{"compound": "Sc2PbS", "space_group": "R3m", "method": "r²SCAN", "magnetic moment per atom [Bohr magnetons per atom]": 0.00}